Simulation summary

r²SCAN gives YO in R-3m a first-stage gravimetric Mg uptake capacity of 7.7 %.

r²SCAN gives Sc2BO in P-3m1 a first-stage gravimetric Mg uptake capacity of 7.4 %.

r²SCAN predicts that Y3Ni2IrAl3 in P-62m has a first-stage gravimetric Mg uptake capacity of 1.7 %.

r²SCAN gives yttrium boride (YB3) in Pmc2_1 a first-stage gravimetric Mg uptake capacity of 60.1 %.